According to DFT (PBE), the (11-20) surface of NiFe in P-6m2 (7.4 Å film) (remark: doubtful) has a spin polarisation near the Fermi level of -70.86 %. At the DFT (PBEsol) level, the (100) surface of TiTaCo2Si2 in Pmn21 (7.3 Å film) shows a work function of 4.62 eV.